Calculated properties

According to r²SCAN, HfZr3O8 in I-42m (+1.5% biaxial strain in the (110) plane) has a theoretical minimum direct band gap of 4.785 eV.
At the vdW-DF-C09 level, hexagonal SnMoS4 in No. 187 (-1.2% (0001) biaxial strain) shows a cell volume per atom of 19 Å³/atom.